Computed values

## GaPt3La2Si4 (space group P-4m2, #115), neutral vacancy on the silicon sublattice (site 1 of 3), 30-atom cell
BEEF-vdW results
DOS near EF (about ±0.4 eV): 0.402 states/eV per atom